Crystal & Space group & Case & Method & Remark & Isotropic ¹⁰¹Ru hyperfine coupling a [MHz] & Axial ¹⁰¹Ru hyperfine coupling b (A∥ = a + 2b) [MHz] \\
\hline
rutile TiO2 & P42/mnm & Ru on Ti's site, charge +3, spin 1/2, about Cs symmetry, nucleus: Ru with 6 O at 1.74 to 2.13 Å, part of the defect and with the most spin & DFT-HSE06 & transition-metal guests' couplings missed their lab check; the orbital term is left out, and may be large & 71.1 & 32.1 \\